Task: estimate the HSE06 result for ZnRe₂N₄ (P6₃/mmc) (carriers: electrons) (remark: or more).
Answer: largest principal electron effective mass (HSE06) 50 m0